## NdAgP₄O₁₂ (No. 14)
r2SCAN meta-GGA results
mean Ag Bader volume: 19.7 Å³
mean Nd Bader volume: 16.1 Å³
mean P Bader volume: 2.8 Å³
mean O Bader volume: 15.5 Å³

## K₃TiOF₅ (No. 8)
r2SCAN meta-GGA results
computed smallest valence-to-conduction band separation at the same k-point: 4.73 eV